DFT results

r2SCAN predicts that anti-CdI2-type Ti2O (P-3m1) (+1% uniaxial strain along [1-100]) has an average volume per atom of 12.2 A^3/atom.

rVV10 gives GaAl4N2As3 (I-4m2) an average volume per atom of 17.7 A^3/atom.

PET-OMAD-S+D3(BJ) (machine-learned potential) predicts that CsYCdBr6 (P312) (remark: doubtful: it relaxed to a cell whose proportions differ from the given one's by over 8%) has an average volume per atom of 35.8 A^3/atom.

r2SCAN+D3(BJ) predicts that AlTe (aluminum monotelluride) (R-3m) (ε_biax = +1.5% in the (0001) plane) has an average volume per atom of 32.0 A^3/atom.